Simulation summary

Nd2PbPd (Amm2, #38) was studied in r²SCAN, where its density ρ equals 9.08 g/cm3 and its DOS at the Fermi level equals 0.613 per eV per atom.
Hf2Ru3V (P-3m1, #164) was studied in r²SCAN, where its density ρ equals 12.46 g/cm3, its energy above the convex hull of competing phases equals 70 meV/atom, its energy of cohesion equals 6.66 eV atom⁻¹ and its DOS at the Fermi level equals 0.47 per eV per atom.
InPS2Si (C2221, #20) was studied in r²SCAN+rVV10, where its density ρ equals 3.48 g/cm3, its energy above the convex hull of competing phases equals 65 meV/atom and its energy of cohesion equals 3.96 eV atom⁻¹.
Within r²SCAN, Au2ScRuO6 (C2) is found to have a density ρ of 8.50 g/cm3, an energy above the convex hull of competing phases of 55 meV/atom, an energy of cohesion of 4.76 eV atom⁻¹ and a DOS at the Fermi level of 0.22 per eV per atom.
PtSe4W (Cm, #8) was studied in r²SCAN+rVV10, where its density ρ equals 8.77 g/cm3, its energy above the convex hull of competing phases equals 96 meV/atom and its energy of cohesion equals 4.65 eV atom⁻¹.
Ca3N2 (Pnma) (no spin) was studied in r²SCAN, where its density ρ equals 2.93 g/cm3 and its energy of cohesion equals 4.00 eV atom⁻¹. As measured, Ca3N2 (γ) has a density of 2.63 g/cm³ (X-ray).
Bi5Fe7O18 (C2, #5) was studied in r²SCAN, where its density ρ equals 6.63 g/cm3, its energy above the convex hull of competing phases equals 48 meV/atom and its energy of cohesion equals 4.64 eV atom⁻¹.
LiPN2 (P41212) was studied in r²SCAN, where its density ρ equals 2.92 g/cm3, its energy above the convex hull of competing phases equals 19 meV/atom and its energy of cohesion equals 4.58 eV atom⁻¹.
Pd2Ir2S5 (P1) was studied in r²SCAN+rVV10, where its density ρ equals 8.18 g/cm3, its energy above the convex hull of competing phases equals 98 meV/atom, its energy of cohesion equals 4.78 eV atom⁻¹ and its DOS at the Fermi level equals 0.18 per eV per atom.
Al2Au2Zr (I4/mmm, #139) was studied in r²SCAN, where its density ρ equals 9.79 g/cm3, its energy above the convex hull of competing phases equals 88 meV/atom, its energy of cohesion equals 4.45 eV atom⁻¹ and its DOS at the Fermi level equals 0.46 per eV per atom.
Within r²SCAN, B2Co13Pd4 (Cmmm, #65) is found to have a density ρ of 9.24 g/cm3, an energy above the convex hull of competing phases of 169 meV/atom, an energy of cohesion of 4.68 eV atom⁻¹ and a DOS at the Fermi level of 0.61 per eV per atom.
Within r²SCAN, Al3C3La (P63/mmc, #194) is found to have a density ρ of 4.51 g/cm3, an energy above the convex hull of competing phases of 39 meV/atom, an energy of cohesion of 5.63 eV atom⁻¹ and a DOS at the Fermi level of 0.06 per eV per atom.
Within r²SCAN, Al3BaTi5 (P21/c, #14) is found to have a density ρ of 3.82 g/cm3, an energy above the convex hull of competing phases of 54 meV/atom, an energy of cohesion of 4.30 eV atom⁻¹ and a DOS at the Fermi level of 0.68 per eV per atom.
Within r²SCAN, Al12W5O33 (R-3c) is found to have a density ρ of 6.38 g/cm3, an energy above the convex hull of competing phases of 35 meV/atom and an energy of cohesion of 6.40 eV atom⁻¹.
Within r²SCAN+rVV10, Sc3MgPtP5 (R3m) is found to have a density ρ of 4.63 g/cm3, an energy above the convex hull of competing phases of 172 meV/atom, an energy of cohesion of 5.01 eV atom⁻¹ and a DOS at the Fermi level of 0.23 per eV per atom.
Ge2Sn (C2/m, #12) was studied in r²SCAN, where its density ρ equals 5.47 g/cm3, its energy above the convex hull of competing phases equals 39 meV/atom, its energy of cohesion equals 3.63 eV atom⁻¹ and its DOS at the Fermi level equals 0.01 per eV per atom.